Calculated properties

r2SCAN meta-GGA predicts that interstitial O neighboring interstitial O (O_i–O_i) in zinc-blende Si0.5Ge0.5 [F-43m, cubic] (an ordered alloy, charge 0, Cs symmetry, atom: the other of the defect's two O, with 1 Si and 1 Ge as neighbours) has a valence angle ∠(Si–O–Ge) of 122 deg.